Computed values

At the rev-vdW-DF2 level, Rh(cyclo[CCHCHCHCH])(cod) adsorbed on Rh(111) (cod: 1,5-cyclooctadiene) (remark: this method missed its lab check) shows an energy of formation from Rh(s), CH₄(g) and H₂(g) of 10.97 eV.
At the rev-vdW-DF2 level, SiCl₂OH on Si-terminated hexagonal MoSi₂(101̄1) (remark: this method missed its lab check) shows a formation energy referenced to gas-phase H₂O, SiH₄, HCl and H₂ of -3.64 eV.